DFT results

Within r2SCAN, hexagonal NbSe (P6₃/mmc, No. 194) is found to have a theoretical density of 8.013 g cm⁻³, a mean nearest-neighbour distance of 2.641 angstrom, an a of 3.431 angstrom, a c-axis length of 6.987 angstrom and a mean bond length between the Se site and its 6 nearest neighbours of 2.641 angstrom.
rhombohedral Mo₆Al₇ (R3̄m, No. 166) was studied in r2SCAN, where its theoretical density equals 6.594 g cm⁻³, its mean nearest-neighbour distance equals 2.547 angstrom, its a equals 5.025 angstrom, its c-axis length equals 26.41 angstrom and its Al-site bond distance averaged over the first neighbor shell equals 2.691 angstrom.
monoclinic Cu₂B₂S₃Se (C2, No. 5) (C2 order with 42% unlike pairs) was studied in HSE06, where its theoretical density equals 4.546 g cm⁻³, its mean nearest-neighbour distance equals 2.040 angstrom, its a equals 7.214 angstrom, its unit-cell parameter b equals 9.087 angstrom, its c-axis length equals 7.219 angstrom and its ∠(a, c) of the conventional cell equals 91.14 degrees.
Within r2SCAN, monoclinic Sr₂CPNIBr (Pm, No. 6) is found to have a theoretical density of 3.610 g cm⁻³, a mean nearest-neighbour distance of 2.332 angstrom, an a of 8.078 angstrom, a unit-cell parameter b of 4.775 angstrom, a c-axis length of 10.57 angstrom and a ∠(a, c) of the conventional cell of 97.82 degrees.